Calculations on FeCoPtNi (Pmmm) (-0.8% biaxial strain in the (010) plane) with PBEsol yield an average DOS within approximately ±0.2 eV of the Fermi level of 0.724 states/eV per atom, a mean Fermi speed of 3.724 10⁵ m/s, a DOS spin polarization near E_F of -38.58 %, a highest spin magnetic moment among all atomic sites of 2.841 Bohr magnetons, an E(ε) − E(0) of 1.469 meV atom⁻¹ and an average in-plane normal stress (+ tensile, − compressive) of -2.372 GPa.
Calculations on tetragonal KGdIr2S6 (P4/mmm) with r2SCAN (remark: doubtful: the run may have ended in a false, metastable or unconverged electronic or spin state) yield an average DOS within approximately ±0.2 eV of the Fermi level of 0.645 states/eV per atom and a DOS spin polarization near E_F of -11.64 %.
With PBE, we obtain for MgPb (P4/mmm) (+1.2% biaxial strain in the (001) plane) an average DOS within approximately ±0.2 eV of the Fermi level of 0.457 states/eV per atom, a mean Fermi speed of 11.98 10⁵ m/s and an average in-plane normal stress (+ tensile, − compressive) of 0.799 GPa.
With PW91, we obtain for monoclinic PtCoB2 (P21/m) (constrained to the FeCoB2 lattice) an average DOS within approximately ±0.2 eV of the Fermi level of 0.511 states/eV per atom.
Calculations on B2 ScRu (Pm-3m) (-0.75% biaxial strain in the (001) plane) with PBE yield an average DOS within approximately ±0.2 eV of the Fermi level of 0.951 states/eV per atom, a mean Fermi speed of 5.016 10⁵ m/s, an E(ε) − E(0) of 1.663 meV atom⁻¹ and an average in-plane normal stress (+ tensile, − compressive) of -2.009 GPa.
Calculations on tetragonal Zn4As2S (P4/mmm) with PBE (remark: doubtful) yield an average DOS within approximately ±0.2 eV of the Fermi level of 0.309 states/eV per atom.
Calculations on orthorhombic Sn2PbSi (Pmm2) with PBEsol yield an average DOS within approximately ±0.2 eV of the Fermi level of 0.131 states/eV per atom.
Calculations on hexagonal InP (P63/mmc) with r2SCAN yield an average DOS within approximately ±0.2 eV of the Fermi level of 0.325 states/eV per atom and a mean Fermi speed of 6.311 10⁵ m/s.
With r2SCAN, we obtain for monoclinic Hf3Zr2C5 (C2/m) (+1.6% uniaxial deformation along [001]) an average DOS within approximately ±0.2 eV of the Fermi level of 0.127 states/eV per atom, an E(ε) − E(0) of 4.274 meV atom⁻¹ and a uniaxial stress σ (positive in tension) of 6.912 GPa.
Calculations on tetragonal Fe2CoPd5 (P4/mmm) with PBEsol yield an average DOS within approximately ±0.2 eV of the Fermi level of 0.712 states/eV per atom, a DOS spin polarization near E_F of -55.90 % and a highest spin magnetic moment among all atomic sites of 3.107 Bohr magnetons.
With rSCAN, we obtain for Al3SbP2As2 (Fmm2) an average DOS within approximately ±0.2 eV of the Fermi level of 0.163 states/eV per atom.
With r2SCAN, we obtain for tetragonal CaCuSnO4 (I4mm) an average DOS within approximately ±0.2 eV of the Fermi level of 0.101 states/eV per atom.
Calculations on B2 AlRh with LDA (remark: doubtful) yield an average DOS within approximately ±0.2 eV of the Fermi level of 0.272 states/eV per atom and a mean Fermi speed of 5.459 10⁵ m/s.
Calculations on hexagonal TiHfSi (P63/mmc) with PBE (remark: doubtful) yield an average DOS within approximately ±0.2 eV of the Fermi level of 0.357 states/eV per atom.
With WC, we obtain for cubic PtAl2 (Fm-3m) (constrained to the PtIn2 lattice) an average DOS within approximately ±0.2 eV of the Fermi level of 0.471 states/eV per atom and a mean Fermi speed of 9.037 10⁵ m/s.
Calculations on Cu3Au-type TiZn3 (+2% [110] uniaxial strain, lateral dimensions fixed) with WC yield an average DOS within approximately ±0.2 eV of the Fermi level of 0.791 states/eV per atom and a mean Fermi speed of 3.489 10⁵ m/s.
Calculations on cubic Ru3Pt (Pm-3m) with LDA yield an average DOS within approximately ±0.2 eV of the Fermi level of 0.965 states/eV per atom and a mean Fermi speed of 6.285 10⁵ m/s.
With AM05, we obtain for hexagonal Cu2OS (P-6m2) (under an applied pressure of 10 GPa) an average DOS within approximately ±0.2 eV of the Fermi level of 0.728 states/eV per atom and a mean Fermi speed of 2.791 10⁵ m/s.
Calculations on TiN with PBEsol yield an average DOS within approximately ±0.2 eV of the Fermi level of 0.400 states/eV per atom, a mean Fermi speed of 7.371 10⁵ m/s, a polycrystalline shear modulus in the Voigt-Reuss-Hill approximation of 200.2 GPa, an isotropic Young's modulus in the Voigt–Reuss–Hill (VRH) scheme of 491.8 GPa, an elastic modulus C11 of 642.5 GPa and an elastic modulus C12 of 131.6 GPa. Experimentally, it has a shear modulus of 176.2 GPa, a Young's modulus of 345 GPa, a C11 of 625 GPa (cubic) and a C12 of 165 GPa (cubic).
Calculations on orthorhombic ZnAg3 (Cmmm) with PBEsol (remark: doubtful) yield an average DOS within approximately ±0.2 eV of the Fermi level of 0.281 states/eV per atom.
Calculations on MgY2NiAu (Cmmm) with revPBE yield an average DOS within approximately ±0.2 eV of the Fermi level of 0.779 states/eV per atom.
Calculations on CsCl-type CuZr (+1% uniaxial deformation along [110]) with LDA yield an average DOS within approximately ±0.2 eV of the Fermi level of 1.277 states/eV per atom, a mean Fermi speed of 3.233 10⁵ m/s, an E(ε) − E(0) of 0.319 meV atom⁻¹ and a uniaxial stress σ (positive in tension) of 0.761 GPa.
With PBE, we obtain for Fe3NiB2 (Fmm2) an average DOS within approximately ±0.2 eV of the Fermi level of 0.702 states/eV per atom, a DOS spin polarization near E_F of -15.09 % and a highest spin magnetic moment among all atomic sites of 2.022 Bohr magnetons.
With PBE, we obtain for hcp Rh (+2.4% [11-20] uniaxial strain, lateral dimensions fixed) an average DOS within approximately ±0.2 eV of the Fermi level of 1.823 states/eV per atom, an E(ε) − E(0) of 9.423 meV atom⁻¹ and a uniaxial stress σ (positive in tension) of 8.978 GPa.